First-principles data

MgRh2Pt (Imma) was studied in r2SCAN meta-GGA, where its volume equals 14.5 Å³/atom.
Within r²SCAN+rVV10, Zn$_{2}$GaCr$_{3}$Te$_{8}$ (R$\bar{3}$m) is found to have a magnetic moment of 0.00 μ_B/atom.